Computed values

Within transition-state theory on r²SCAN+rVV10, MoO2Cl2 adsorbed on a full inhibitor layer of butylphosphonic acid (bound by BuPO3H2 → PC4H10O3* + ½ H2; 5.7 per nm²) on bare Ru(0001) (1.57 nm² cell, gas at 10 Pa) (remark: not checked against measurements; the adsorbed precursor is ionized, so this holds only at about one per cell; the reference layer relaxed to a lower form; with estimated vibrations) is found to have a log10 of the equilibrium fractional coverage by the intact molecule, ignoring reactions (400 °C) of -6.3.

A C atom (bonded to H, N and C, and to Al and Ru of the surface) of intact adsorbed pyridine on clean RuAl(110) (adsorbate coverage of 1.00 per nm²) was studied in PBEsol ΔSCF on r²SCAN+rVV10 geometries (remark: not checked against measurements), where its core-level C 1s binding-energy shift (relative to C bonded to H, N and C in gaseous pyridine, after adding the adsorbate-free surface's work function) equals -1.48 eV.

Within RPBE//rev-vdW-DF2, the reaction RhCp(CO)2* → RhCp(CO)* + CO* on Rh(111) precovered with 10.2 O per nm² (periodic surface cell of 1.57 square nanometres) (remark: the reactant is unbound in this method, so this means little) is found to have an activation barrier from the adsorbed reactant of 0.25 eV.

Within r²SCAN+rVV10, zinc blende Al0.75Sc0.25N with Ca on 2.08% of the cation sites and Zr on 2.08% of the cation sites (stress-free, one quasi-random Al34Sc12ZrCaN48 cell) is found to have an effective coordination number of Al of 4.0, a mean bond length of Al of 1.910 Å, an effective coordination number of Sc of 4.0, a mean bond length of Sc of 2.068 Å, an effective coordination number of Ca of 4.0 and a mean bond length of Ca of 2.229 Å.

Within r²SCAN+rVV10, polar orthorhombic (Pca2_1) Hf0.5Zr0.5O2, Gd on 12.5% of cation sites, Ge on 6.25% of cation sites, compensating O vacancies on 3.12% of O sites (fully relaxed Hf13Zr13Gd4Ge2O62 supercell, one special quasi-random structure) is found to have a mean Born effective charge of Gd of 4.06 e, a mean Born effective charge of Hf of 5.21 e, a mean Born effective charge of Zr of 5.26 e, a mean Born effective charge of Ge of 3.88 e and a mean Born effective charge of O of -2.58 e.

Within rev-vdW-DF2//r²SCAN+rVV10, ZrCl4 precursor or reactant on a dried a-SiO2 film surface with strained, exposed Si and 1.4 free OH/nm² (coverage 0.69 per nm², reacted: split into ZrCl3 (on O) and Cl (on Si), 1 Zr-Cl bond opened) (remark: the same calculation in r2SCAN+rVV10 missed its lab check; one small patch, and a learned potential made the glass; the surface is metastable, as it has a lower form; other products may be lower) is found to have a reactive adsorption energy from the gas (negative if exothermic) of -2.59 eV.

single Cr atom on freestanding 1H-WS2 monolayer with two adjacent S vacancies in the top S layer (adsorption site on approach from below) was studied in r²SCAN+rVV10, where its Bader charge of Cr equals 0.92 e, its Hirshfeld moment of Cr equals 4.33 μB, its net spin moment equals 4 μB, its shortest Cr-S distance equals 2.37 Å and its shortest Cr-W distance equals 2.97 Å.

Within ωB97M-V/SMD//B3LYP-D4 with 12 explicit outer waters, [NbO(C6H5O2)(OH)2(H2O)] in aqueous solution (octahedral, singlet, ligand bound by 1 phenolic O and 1 phenolic OH, protonated at coordinated phenolic O; ligand, in any protonation state: catecholate) is found to have a total intrinsic atomic orbital charge on the outer waters of 0.18 e.